Simulation summary

AgAuO3 (Cc)
functional: hybrid DFT (HSE06)
energy of mixing from Ag2O3 and Au2O3 in the Fdd2 structure: -13.32 meV/atom